Simulation summary

At the HSE06+D3 level, CaBiO<sub>2</sub>Cl [#63] shows a volume per atom of 17.6 Å³/atom.
According to DFT (r2SCAN), Rb3MnH5 [I4/mcm] has a volume per atom of 20.9 Å³/atom.
According to DD-RSH-CAM with spin-orbit coupling, chalcopyrite LiGaTe2 [I-42d] has a calculated difference between the lowest direct and fundamental band gaps (E<sub>dir</sub> − E<sub>g</sub>) in DD-RSH-CAM of 0.11 eV.
According to hybrid DFT (HSE06), TlScAlF7 [Pm] has a calculated smallest direct band-gap energy E<sub>g</sub>,dir of 5.64 eV.
According to r²SCAN+U, CsMgVF6 [Imma] has a density ρ of 3.85 g/cm^3 and an energy relative to competing phases of -24 meV per atom.
At the DFT-PBE level, Ti<sub>15</sub>Ga<sub>2</sub>Sn<sub>3</sub> [#160] shows a magnetization M of 0.00 μ_B/atom.
At the DFT (r2SCAN) level, tetragonal KBiTi<sub>2</sub>O<sub>6</sub> [#99] shows a magnetization M of 0.00 μ_B/atom.
According to DFT (r2SCAN), Na<sub>3</sub>Au<sub>5</sub>Si<sub>2</sub> [#164] has a density ρ of 8.12 g/cm^3, an energy relative to competing phases of 94 meV per atom, a cohesive energy E<sub>c</sub> of 3.20 eV atom⁻¹ and a total density of states (TDOS) at E<sub>F</sub> of 0.23 per eV per atom.
According to DFT-PBE, Gd3PdAl5 [P-62m] has a magnetization M of 0.79 μ_B/atom.
At the DFT (r2SCAN) level, CaCoGe<sub>2</sub> [#63] shows an E<sub>f</sub> of -0.41 eV atom⁻¹.
At the hybrid DFT (HSE06) level, Rb2PdAu2(CN)4 [P-1] shows an E<sub>f</sub> of 0.06 eV atom⁻¹.
According to DD-r²SCANH with spin-orbit coupling, YBiCl6 [P-3] has a calculated E<sub>gap</sub> of 4.30 eV.
At the r²SCAN0 level, LiBeCl3 [C222] shows a calculated smallest direct band-gap energy E<sub>g</sub>,dir of 8.54 eV, a density ρ of 1.95 g/cm^3 and an energy relative to competing phases of 23 meV per atom.
At the DFT (r2SCAN) level, Ba4CaSn3 [I4/mcm] shows a density ρ of 4.68 g/cm^3, an energy relative to competing phases of 38 meV per atom and a cohesive energy E<sub>c</sub> of 3.27 eV atom⁻¹.
According to r²SCAN+rVV10, CsAgS3 [C2/c] has a calculated smallest direct band-gap energy E<sub>g</sub>,dir of 1.71 eV.
According to DFT (r2SCAN), NaLi<sub>2</sub>NbO<sub>4</sub> [#31] has a magnetization M of 0.00 μ_B/atom.